Computed values

HSE06 on r2SCAN+rVV10 geometries predicts that a superlattice of alternating (111) layers of perovskite SrTiO$_{3}$ and CaHfO$_{3}$ (1:1 cation layers per repeat, no external stress) (remark: not checked against measurements) has an energy relative to 0.5 perovskite SrTiO3 + 0.5 perovskite CaHfO3 of 124.6 meV per formula unit.